Simulation summary

DFT (r2SCAN) run on LiSc2Cr3O6(CO3)2 (P-1) finished: modulus of rigidity = 45 GPa, elastic modulus (E) = 114 GPa
r2SCAN+U run on Y2Co2O7 (Fd-3m) finished: modulus of rigidity = 102 GPa, elastic modulus (E) = 262 GPa
r2SCAN+rVV10 run on Cs₄CuGaTe₄ (P-42m, #111) finished: modulus of rigidity = 6 GPa, elastic modulus (E) = 17 GPa
DFT (r2SCAN) run on Ba3RuNb4O15 (P4/mbm) finished: modulus of rigidity = 89 GPa, elastic modulus (E) = 227 GPa
r2SCAN+rVV10 run on Ba₂Bi₃Li₃Sr (P6₃/mcm, #193) finished: modulus of rigidity = 25.1 GPa, elastic modulus (E) = 59 GPa
DFT (r2SCAN) run on CoNi2In5 (C222) finished: modulus of rigidity = 33 GPa, elastic modulus (E) = 90 GPa
DFT-PBEsol run on AsC₅Mn₂Ti₄ (P6₃/mmc, #194) finished: modulus of rigidity = 135 GPa, elastic modulus (E) = 341 GPa
DFT (r2SCAN) run on Co₉H₅ (I4/mmm, #139) finished: modulus of rigidity = 116 GPa, elastic modulus (E) = 297 GPa
DFT (r2SCAN) run on B₄Cr₂V (Immm, #71) finished: modulus of rigidity = 222 GPa, elastic modulus (E) = 502 GPa
r2SCAN+U run on Cu2Zn3NiV4O16 (C2/m) finished: modulus of rigidity = 53 GPa, elastic modulus (E) = 140 GPa
DFT (r2SCAN) run on HfTi5Cr6Ge6 (Amm2) finished: modulus of rigidity = 88 GPa, elastic modulus (E) = 212 GPa
DFT (r2SCAN) run on LaYH4 (I41/amd) finished: modulus of rigidity = 46 GPa, elastic modulus (E) = 113 GPa